Computed values

HfSe3TeTi (P3m1) / HISS / calculated band gap 0.00 eV
antifluorite Li2Te, -1.5% biaxial strain in the (001) plane / hybrid DFT (HSE06) / calculated band gap 3.09 eV